DFT results

Tb4Ir7Ge6 [Im-3m]
functional: DFT-r2SCAN
Tb 5d contribution to N(E_F) in states per eV per Tb atom: 0.36
Ir 5d contribution to N(E_F) in states per eV per Ir atom: 0.35
Ge 4s contribution to N(E_F) in states per eV per Ge atom: 0.009
Ge 4p contribution to N(E_F) in states per eV per Ge atom: 0.12

NbRhZn [P-62m]
functional: DFT-r2SCAN
Nb 4d contribution to N(E_F) in states per eV per Nb atom: 1.34
Rh 4d contribution to N(E_F) in states per eV per Rh atom: 0.49
Zn 3d contribution to N(E_F) in states per eV per Zn atom: 0.021

SrPt6P2 [Pa-3]
functional: DFT-r2SCAN
Sr 4d contribution to N(E_F) in states per eV per Sr atom: 0.19
Pt 5d contribution to N(E_F) in states per eV per Pt atom: 0.30
P 3p contribution to N(E_F) in states per eV per P atom: 0.29

ScRuPdAl [P4mm]
functional: DFT-r2SCAN
Sc 3d contribution to N(E_F) in states per eV per Sc atom: 0.30
Ru 4d contribution to N(E_F) in states per eV per Ru atom: 0.18
Pd 4d contribution to N(E_F) in states per eV per Pd atom: 0.11
Al 3p contribution to N(E_F) in states per eV per Al atom: 0.21